Within PBE, ScAlGa2O6 [Cm] (remark: doubtful: it includes the strain energy of another functional's geometry) is found to have an energy relative to the composition-weighted average of ScGa3O6 and ScAl3O6 in their Cm forms of 2.213 meV atom⁻¹.